Crystal, Symmetry, System, Theory, Remark, Result
rhombohedral BiInTe₂, "R3m, rhombohedral", -, vdW-DF2, -, lowest optical phonon at the zone centre (negative if imaginary) 39.68 cm⁻¹
B2 PdMn, -, "(001) biaxial strain, ε = +2.4%", r2SCAN, not the ground state, lowest optical phonon at the zone centre (negative if imaginary) 192.4 cm⁻¹
orthorhombic SnLi₂SSe₂, "Imm2, orthorhombic", -, HSE06, -, lowest optical phonon at the zone centre (negative if imaginary) 50.29 cm⁻¹
triclinic Al₂CdZnBr₈, "P1, triclinic", -, HSE06+D3(BJ), -, lowest optical phonon at the zone centre (negative if imaginary) 31.31 cm⁻¹
tetragonal PtNb₂, "I4/mcm, tetragonal", 6 GPa, HSE06, -, lowest optical phonon at the zone centre (negative if imaginary) 97.40 cm⁻¹
hexagonal BaKSb, "P6₃/mmc, hexagonal", -, r2SCAN, -, lowest optical phonon at the zone centre (negative if imaginary) 61.30 cm⁻¹; mean lattice thermal conductivity at 300 K 1.151 W/(m K); lattice thermal conductivity across the c axis at 300 K 1.053 W/(m K); lattice thermal conductivity along the c axis at 300 K 1.346 W/(m K); mean lattice thermal conductivity at 300 K with a single isotope of each element 1.155 W/(m K)
CsCuS, Cmcm, "+2.4% uniaxial strain along [010], other dimensions held", PBEsol, -, lowest optical phonon at the zone centre (negative if imaginary) 35.14 cm⁻¹; mean electronic relative permittivity 4.324; long-wavelength refractive index (mean over directions) 2.079
Pd5Au, P4/mmm, -, PBEsol, -, lowest optical phonon at the zone centre (negative if imaginary) 63.82 cm⁻¹
half-Heusler PdZrGe, "F4̄3m, cubic", -, AM05, -, lowest optical phonon at the zone centre (negative if imaginary) 188.0 cm⁻¹; birefringence (extraordinary less ordinary index) 0.000
cubic InCuPdTi, "F4̄3m, cubic", -, PET-OMat-S (machine-learned potential), -, lowest optical phonon at the zone centre (negative if imaginary) 108.3 cm⁻¹
TaIrCo4, F-43m, -, r2SCAN, -, lowest optical phonon at the zone centre (negative if imaginary) 116.6 cm⁻¹
Ta3Cu2, I4/mmm, at 4 GPa, MACE-MPA-0 (machine-learned potential), -, lowest optical phonon at the zone centre (negative if imaginary) 83.75 cm⁻¹
hexagonal ZnCaOSe, "P6₃mc, hexagonal", -, PBEsol, -, lowest optical phonon at the zone centre (negative if imaginary) 54.07 cm⁻¹; mean electronic relative permittivity 5.529; long-wavelength refractive index (mean over directions) 2.351; birefringence (extraordinary less ordinary index) -0.237
hexagonal CuLaO₂, "P6₃/mmc, hexagonal", -, AM05, -, lowest optical phonon at the zone centre (negative if imaginary) 30.75 cm⁻¹
rhombohedral AlGa₂InP₄, "R3m, rhombohedral", -, PBEsol, -, lowest optical phonon at the zone centre (negative if imaginary) 53.14 cm⁻¹; mean lattice thermal conductivity at 300 K 30.01 W/(m K); lattice thermal conductivity across the c axis at 300 K 35.57 W/(m K); mean lattice thermal conductivity at 300 K with a single isotope of each element 30.71 W/(m K)
monoclinic PbHfSi₂CGe₃, "Cm, monoclinic", -, r2SCAN, -, lowest optical phonon at the zone centre (negative if imaginary) 41.05 cm⁻¹